DFT results

| Crystal | Space group | Functional | Conduction-band effective mass [m_0] |
|---|---|---|---|
| RbSrSb | P4/nmm | r2SCAN meta-GGA | 0.25 |